First-principles data

We ran r²SCAN+rVV10 on P-3m1 Pr2O2Se(01-11) on P-43m Cu3VSe4(100) and found that its shortest nearest-neighbor distance across the interface is 2.25 Å.